Within DFT (r2SCAN), amorphous HfO₂ with a Nb₃Ni overlayer (remark: a learned potential made the glass; this method failed a lab check: effective work function on HfO₂) is found to have an EWF of 3.801 eV. Within DFT (r2SCAN), Nb₅Si₃/Si(001), with B segregated at the interface is found to have an areal energy density of the interface of 1.47 J m⁻². a NaNb₀.₂₅Sb₀.₇₅O₃/K₀.₅Na₀.₅Nb₀.₅Sb₀.₅O₃ heterostructure, (001) orientation, at the in-plane lattice constant of SrTiO₃ was studied in a dielectric-dependent hybrid+SOC, where its valence band discontinuity ΔE_v (positive if higher in NaNb₀.₂₅Sb₀.₇₅O₃) equals -0.132 eV, its calculated E_g(NaNb₀.₂₅Sb₀.₇₅O₃) equals 4.298 eV and its calculated E_g(K₀.₅Na₀.₅Nb₀.₅Sb₀.₅O₃) equals 4.912 eV. the tetragonal Si₃Ge(112) [diamond structure (110)]/cubic Si(110) heterojunction was studied in r2SCAN+rVV10 (remark: not checked against measurements), where its valence band discontinuity ΔE_v (positive if higher in Si₃Ge) equals 0.25 eV and its conduction band discontinuity ΔE_c (positive if higher in Si₃Ge) equals -0.04 eV. When the interface of Si with Si0.75Ge0.25 is measured, the conduction band offset is 0 eV (in size, film, strained, on unstrained Si (y = 0), error 60 meV, in situ x-ray photoemission). When the interface of Si0.75Ge0.25 with Si is measured, the valence band offset is 0.13 eV (Si0.75Ge0.25's edge is the higher). Within r2SCAN+rVV10, cubic K₂Se(111) on top of monoclinic HfSe₃(001) is found to have an ideal work of separation (W_sep) of 0.25 J m⁻², a minimum interfacial distance of 3.38 Å and an interface dipole Δ of -1.51 eV. Within r2SCAN with HSE06 band edges, amorphous ZrO₂ with a Sn₃Pt overlayer (remark: a learned potential made the glass; doubtful) is found to have a p-SBH of 3.653 eV. Within r2SCAN with hybrid band edges, the amorphous Sc₀.₆Ca₀.₄O₁.₃–GaN interface (remark: a learned potential made the glass; this method failed a lab check: barrier for electrons) is found to have a conduction-edge offset (Sc₀.₆Ca₀.₄O₁.₃ relative to GaN) of 1.573 eV. Within hybrid DFT (HSE06), NiGe(001) contact to Ge(001) with phosphorus substituted for germanium at the interface (areal density 1.03 × 10¹⁴ cm⁻²) (remark: the Fermi level reaches a band edge; an idealized interface; the same calculation in r2SCAN failed its lab check) is found to have a Φ_Bn of 0.70 eV and a Schottky barrier height to p-type material, φ_Bp of 0.04 eV. Within r2SCAN with HSE06 band edges, ScSi on Si(111), with segregated B (remark: this method failed its lab check) is found to have an n-SBH of 0.47 eV and a p-SBH of 0.65 eV. Within r2SCAN with HSE06 band edges, amorphous SiO₂ with a GaMg overlayer (remark: a learned potential made the glass; doubtful) is found to have a p-SBH of 5.579 eV. Within r2SCAN+rVV10, the Ag(001)–ZnF₂(110) interface is found to have an interface spacing of 1.99 Å. Within r2SCAN+rVV10 with HSE06 band edges, the monoclinic As₂S₃(010)/rhombohedral NaHF₂(011̄2) heterojunction is found to have a valence band discontinuity ΔE_v (positive if higher in As₂S₃) of 3.60 eV and a conduction band discontinuity ΔE_c (positive if higher in As₂S₃) of -3.10 eV. the amorphous Al₀.₉Nd₀.₁O₁.₀₉N₀.₂₇–SiGe interface was studied in r2SCAN with hybrid band edges (remark: a learned potential made the glass; this method failed its lab check; 4f levels left out), where its conduction-edge offset (Al₀.₉Nd₀.₁O₁.₀₉N₀.₂₇ relative to SiGe) equals 2.13 eV and its valence-edge offset (hole barrier) equals 2.737 eV. Within DFT (r2SCAN), amorphous HfO₂ with a largely disordered AuCr overlayer, with 2 O/nm² at the interface (remark: a learned potential made the glass; this method failed its lab check) is found to have an EWF of 4.591 eV. tetragonal CsAgO(110) on top of rhombohedral KYS₂(101̄4) was studied in r2SCAN+rVV10, where its ideal work of separation (W_sep) equals 0.47 J m⁻², its minimum interfacial distance equals 2.18 Å and its interface dipole Δ equals -2.16 eV. CoSi(001) contact to Si(001) with indium substituted for silicon at the interface (areal density 1.35 × 10¹⁴ cm⁻²) was studied in DFT (r2SCAN) (remark: an idealized interface; this method failed its lab check), where its Φ_Bn equals 0.69 eV and its Schottky barrier height to p-type material, φ_Bp equals 0.08 eV.